Computed values

* NaLiTeF6 in P312: HSE (remark: doubtful: it includes the strain energy of another functional's geometry) formation energy referenced to the P312 phases of Li$_{2}$TeF$_{6}$ and Na$_{2}$TeF$_{6}$ 31.68 meV/atom